| compound | space group | theory | result |
|---|---|---|---|
| AgInGa2 | C2/m, #12 | DFT-r2SCAN | resistivity × MFP, worst axis 11.3 ×10⁻¹⁶ Ω m² |
| La3PdIn12 | P4/mmm, #123 | DFT-r2SCAN | unscreened Drude plasma energy 4.06 eV; lowest of the three principal unscreened plasma energies 3.37 eV; first (lowest) plasmon energy 11.71 eV; plasmonic quality factor −ε1/ε2 at 633 nm 0.78; absorptance averaged over the solar spectrum in the opaque limit 28 %; fraction of daylight transmitted by a 10-nm-thick film 21 % |
| Ta3NbMo8 | Immm, #71 | DFT-r2SCAN | 400–700 nm absorption cross section per volume of a sphere in water in the small-particle limit 9.7 μm²/μm³; 700–1350 nm absorption cross section per volume of a sphere in water in the small-particle limit 4.0 μm²/μm³ |
| La3MnInS7 | P63, #173 | DFT-r2SCAN | G-modulus 28.0 GPa; E-modulus 71.5 GPa; Poisson coefficient 0.28; density 4.69 g/cm³; bulk modulus B 53.0 GPa; universal anisotropy index (5G_V/GR + KV/KR − 6) 0.47 |